moissanite-6H (SiC), initial symmetry P63mc, configuration 2 by PET-OMAD-S (machine-learned potential) => formation energy per atom -0.3 eV/atom [experiment: formation enthalpy -0.338 eV/atom (6H, 298 K)]
TiWVC2 [R3m] by PBEsol => formation energy per atom -0.5 eV/atom
PbCuOF [P4/nmm, #129] by revPBE => formation energy per atom -1.1 eV/atom
HfWSi2 [P4/mmm] by PBE => formation energy per atom -0.2 eV/atom
FeCo3GeSi3 [R3, #146] by PBE => formation energy per atom -0.5 eV/atom
LiAgS [F-43m, #216] by PBE+D3(BJ) => formation energy per atom -0.7 eV/atom
HfSiC2 [P6_3mc, #186] by PET-OMat-S (machine-learned potential) => formation energy per atom 0.0 eV/atom
CdSnO3 [Cm, #8] by LDA (remark: doubtful: it includes the strain energy of another functional's geometry) => formation energy per atom -1.6 eV/atom